Calculated properties

| Crystal | Symmetry | Case | Theory | Remark | Result |
|---|---|---|---|---|---|
| hydrogenated amorphous silicon nitride (SiN:H) with 20% H (modelled as Si44N62H26) | - | one triplet O2 molecule, at one cell's lowest site, centred 3.02 Å from the nearest atom of the undisturbed glass, closest contact O to H 2.55 Å | r2SCAN on r2SCAN+rVV10 geometries | not checked against measurements; the glass is a bond-switching model; the search can miss sites where the gas takes an electron or reacts | E_sol (vs. free gas, < 0 if bound) -0.12 eV |
| Ni (nickel) | Fm-3m | C interstitial (Cᵢ), FM, ground-state site, C–Ni CN = 6, μ_C from CH₄ less the released H₂ | RPBE | this method missed its lab check on heats of solution | energy of solution ΔE_sol (ZPE not included) 2.07 eV; E_sol (with ZPE) 1.54 eV |
| densified amorphous SiO2 | - | one Kr atom, at one cell's lowest site, centred 2.42 Å from the nearest atom of the undisturbed glass, closest contact Kr to O 2.82 Å | r2SCAN on r2SCAN+rVV10 geometries | not checked against measurements; the glass is a bond-switching model | E_sol (vs. free gas, < 0 if bound) 0.88 eV |
| Zr | P63/mmc | Ag on Zr's site | RPBE on r2SCAN geometries | not checked against measurements | impurity formation energy of Ag with μ_Ag = E_bulk(Ag) 0.16 eV |
| Cu atom dissolved interstitially in amorphous Ge₂As₃Se₅ | - | charge state 0, averaged over the lowest-energy site in each cell | DD-PBE0 on r2SCAN geometries | not checked against measurements; a learned potential made the glass; the guest binds to a flaw of the glass in some cells; charge or spin leaves the guest in some cells | solution energy relative to a free Cu atom -2.98 eV |
| silicon (amorphous, hydrogenated, 10 at.% H, cell formula H₁₂Si₁₀₈) | - | one H2 molecule, guest in the most stable position of one cell, its centre 2.89 Å from the nearest atom of the empty glass, nearest guest–host pair H–Si at 2.66 Å | r2SCAN on r2SCAN+rVV10 geometries | not checked against measurements; a learned potential made the glass | E_sol (vs. free gas, < 0 if bound) 0.12 eV |
| Ni₃Si (trinickel silicide) | Pm-3m | B interstitial (Bᵢ), B at the most stable site, with 6 Ni neighbors, α-rhombohedral boron reference | RPBE on rescaled r2SCAN geometries | not checked against measurements | energy of solution ΔE_sol (ZPE not included) 0.77 eV |
| Rh atom dissolved interstitially in amorphous InGaZnO₄ | - | charge state q = +3, electron chemical potential at midgap, average over the cells' most stable sites | DD-PBE0 on r2SCAN geometries | not checked against measurements; a learned potential made the glass | solution energy relative to a free Rh atom -5.96 eV |
| TiRu | Pm-3m | Cu at the Ru position (CuRu) | optB86b-vdW on r2SCAN geometries | not checked against measurements | solution energy of Cu relative to bulk Cu and bulk Ru 1.59 eV |
| AuAl₂ (purple gold) | Fm-3m | C at a vacancy trap on the Au sublattice, C uptake from CH₄ with H₂ evolution, at a site bordered by 6 Al, counting the cost of creating the vacancy by moving one Au to its elemental phase | r2SCAN+rVV10 on rescaled r2SCAN geometries | not checked against measurements | energy of solution ΔE_sol (ZPE not included) 4.76 eV; impurity solution energy after r2SCAN zero-point correction 4.14 eV |
| Ru atom dissolved interstitially in amorphous ZrO₂ | - | charge state q = +2, electron chemical potential at midgap, average over the cells' most stable sites | r2SCAN+rVV10 on r2SCAN geometries | not checked against measurements; a learned potential made the glass | E_sol vs. bulk Ru 1.45 eV; solution energy relative to a free Ru atom -5.22 eV |
| Al3Sc | Pm-3m | Mo on Al's site, rich limits set by the pure elements or spontaneous vacancies, ignoring other compounds | PBEsol on r2SCAN geometries | not checked against measurements | E_sol(Mo), Al-rich, μ_Mo = E_bulk(Mo) 0.92 eV; E_sol(Mo), Sc-rich, μ_Mo = E_bulk(Mo) 0.29 eV |
| TiSi (titanium monosilicide) | Pnma | H at a vacancy trap on the Ti sublattice, H with 3 Ti and 4 Si neighbors, including Ti vacancy formation, chemical potentials from gaseous H₂ for H and the pure element for Ti | r²SCAN | not checked against measurements | energy of solution ΔE_sol (ZPE not included) 3.37 eV; E_sol (with ZPE) 3.39 eV |
| ZrSi₂ (zirconium disilicide) | Cmcm | H at a vacancy trap on the Zr sublattice, H coordinated by 1 Si and 1 Zr, vacancy formation energy included, H referenced to H₂ gas and removed Zr to elemental Zr | r²SCAN | not checked against measurements | energy of solution ΔE_sol (ZPE not included) 4.15 eV |
| Li atom dissolved interstitially in amorphous AlN | - | charge state q = +1, electron chemical potential at midgap, average over the cells' most stable sites | r2SCAN+rVV10 on r2SCAN geometries | not checked against measurements; a learned potential made the glass | E_sol vs. bulk Li -0.80 eV; solution energy relative to a free Li atom -2.42 eV |
| extra Ru atom in OSG (SiCOH) with a CH3:Si ratio of 1:3 | - | charge state q = +1, electron chemical potential at midgap, average over the cells' most stable sites | PBEsol on r2SCAN geometries | not checked against measurements; the glass is a bond-switching model | E_sol vs. bulk Ru 6.05 eV; solution energy relative to a free Ru atom -1.71 eV |